Calculated properties

tetragonal AgGa2AsSe2 [No. 119], (100) face, 4.0 Å film by WC => ionization potential 4.31 eV
tetragonal Ba2Ti5O9 [No. 123] by DFT (LDA) => density of states N(E) averaged over approximately EF ± 0.4 eV 0.357 states/eV per atom
orthorhombic Eu2SeS3 [No. 44] by PET-OMat-S (machine-learned potential) => bulk modulus K 35 GPa
tetragonal Ti2Ni9Sb [No. 123], lead dopant on an antimony site, 1 in 4 by r2SCAN+SOC (remark: doubtful: it includes the strain energy of another functional's geometry) => substitution energy 1.04 eV